Calculated properties

solid Ca(C13H22N)2 (C13H22N has SMILES Cc1c(C)c(CCN(C)C)[c-](C)c1C), molecular crystal, space group R-3c, 6 formula units per primitive cell, hypothetical packing copied from the Ba analogue by r2SCAN-D4//rev-vdW-DF2 (remark: the same calculation in rev-vdW-DF2 missed its lab check on differences between like compounds) → ΔE_sub (static, no vibrations) 136.4 kJ mol⁻¹, sublimation enthalpy at 298 K from the static energy with a −2RT correction 131.4 kJ mol⁻¹, ΔE_disp (D4 part of the static sublimation energy) 85.9 kJ mol⁻¹
sublimation Mg2(C9H21Si2)4(s) → Mg2(C9H21Si2)4(g) (C9H21Si2 has SMILES C[Si](C)(C)C=C[CH-][Si](C)(C)C), molecular crystal, space group P21, 2 formula units per primitive cell by PBE0-D4//rev-vdW-DF2 (remark: the same calculation in rev-vdW-DF2 missed its lab check on differences between like compounds) → ΔE_sub (static, no vibrations) 175.0 kJ mol⁻¹, sublimation enthalpy at 298 K from the static energy with a −2RT correction 170.1 kJ mol⁻¹, ΔE_disp (D4 part of the static sublimation energy) 214.1 kJ mol⁻¹